First-principles data

[r2SCAN+rVV10] Gd/F co-doped o-HfO2 (nonpolar Pbcn, Gd on 12.5% of cation sites, F on 6.25% of anion sites), stress-free, one quasi-random Hf28Gd4O60F4 cell: effective coordination number of Gd = 6.7, mean bond length of Gd = 2.303 Å, effective coordination number of Hf = 5.8, mean bond length of Hf = 2.085 Å, effective coordination number of O = 2.9, mean bond length of O = 2.095 Å